Calculated properties

PBEsol predicts that A15 Cr3Ru (Pm-3n) has a net magnetization of 0.00 μ_B/atom.

RPBE predicts that the (101) surface of Th5PSe4 (C2/m) has an adsorption energy of intact N2 (RPBE) of -0.40 eV.

HSE06 gives LiYSiO4 (Pnma) a calculated band gap of 6.63 eV.

r2SCAN gives the (101) surface of Li4Ag4In (I4/mmm) a specific surface energy of 0.76 J/m^2.